r2SCAN+rVV10 run on Hf2TaTe6 [#12] finished: average DOS within approximately ±0.2 eV of the Fermi level = 0.418 states/eV per atom